| Formula | Space group | Case | Functional | Remark | Result |
|---|---|---|---|---|---|
| Ho2SbO2 | No. 139 | - | DFT (r2SCAN) | - | density 8.38 g/cm^3; formation energy with respect to competing phases -36 meV atom⁻¹; DOS(EF) 0.12 per eV per atom |
| MgAg2In | No. 225 | - | anisotropic Eliashberg theory in r2SCAN | - | anisotropic Migdal–Eliashberg critical temperature Tc (r²SCAN, SOC-corrected where applicable) 0.0 K |
| Ag2AlBS4 | No. 82 | - | ensemble Monte Carlo (on r2SCAN's valleys corrected by HSE06) | - | percentage fall in electron velocity from its maximum on doubling the field 19 %; electron peak velocity v_peak 1.43 10⁷ cm/s; applied field needed to bring electrons to 90% of their highest drift velocity 53 kV/cm; electron mobility parallel to the electric field (Monte Carlo) 450 cm²/Vs; average carrier energy for electrons under a 100 kV/cm applied field 0.229 eV; average electron velocity over the first 50 nm at 100 kV/cm 1.66 10⁷ cm/s |
| NdCrB4 | No. 55 | (101) facet | DFT (r2SCAN) | - | surface energy σ 2.5 J/m^2 |
| Y4Te2SeS4 | No. 12 | - | r2SCAN+rVV10 | - | K0 60 GPa |
| LiTbO2 | No. 62 | - | HSE06, without spin-orbit coupling | 4f levels left out | calculated band gap energy Eg of the photodiode material 6.23 eV |
| Sr(NO3)2 | No. 205 | (110) facet | DFT (r2SCAN) | - | surface energy σ 0.3 J/m^2 |
| Na4Cd3In | P-4m2 | - | DFT (r2SCAN) | - | electrical resistivity of a square nanowire 8 nm wide at 300 K (r2SCAN, with any SOC correction) 35.4 μΩ·cm; r2SCAN Drude scattering time τ of electrons at 300 K, including any SOC correction 10.2 fs; electrical resistivity due to phonon scattering at 77 K in the Ziman approximation, using r2SCAN with any correction for spin-orbit interaction 4.56 μΩ·cm; r²SCAN intraband plasma frequency with spin-orbit coupling correction, if any 4.84 eV; temperature coefficient of the phonon-limited resistivity at 300 K (r2SCAN, with any spin-orbit correction) 0.341 % per K; resistivity along the most resistive direction divided by that along the least resistive (r²SCAN, any spin-orbit correction included) 1.38 |